DFT results

Q: What does HISS give for Ta5V [P4/mmm] (+3% uniaxial strain along [110])?
A: The minimum optical phonon frequency ω_min at the Γ point (imaginary modes negative) is -28.10 1/cm.

Q: What does r2SCAN give for cubic MgHfPtZn [F-43m] (under 10 GPa)?
A: The minimum optical phonon frequency ω_min at the Γ point (imaginary modes negative) is 114.5 1/cm.